Crystal & System & Theory & Remark & out-of-plane separation Δz between the film's outermost cations and the electrode's terminating plane [Å] & Intralayer buckling of the electrode's 1st layer [Å] & QTAIM charge per unit area on the closer half of the electrode [e/nm²] & Mean magnetic moment in the electrode's first plane [μB] & Mean QTAIM charge of the outermost O atoms in the film [e] & max. height of film O above the film's terminating cation layer [Å] \\
\hline
Ni(001)/P4mm-PbZr0.5Ti0.5O3(001)/Ni(001) junction in short circuit & 17 cation planes thick, ending in (Zr,Ti)O2, ordered alloy, fcc Ni strained to fit the film, abrupt single-domain model, at the interface that the polarization points away from & r²SCAN+rVV10 & not checked against measurements & 2.26 & 0.53 & 2.31 & 0.82 & -1.23 & 0.29 \\